DFT results

Ta2W4C3N3 in Cm; DFT (r2SCAN); avg. distance from N to its 6 NNs: 2.211 Å; avg. distance from C to its 6 NNs: 2.208 Å
YSc$_3$In$_2$P$_2$N$_4$ in C2/m; DFT (PBEsol); avg. distance from N to its 6 NNs: 2.399 Å; avg. distance from P to its 6 NNs: 2.613 Å
Ta2W4CN5 in Cm; DFT (r2SCAN); avg. distance from N to its 6 NNs: 2.207 Å; avg. distance from C to its 6 NNs: 2.210 Å